{"compound": "amorphous InGaZnO4 with a low mass density of 5.24 g cm⁻³", "system": "O atom (bonded to 2 In and 2 Zn at 1.98 to 2.19 Å), non-defective cell, melt-quench realization 2", "method": "r2SCAN", "remark": "such values missed their lab check; a learned potential made the glass", "nuclear quadrupole coupling constant C_Q of ¹⁷O [MHz]": -2.09, "quadrupolar asymmetry": 0.50}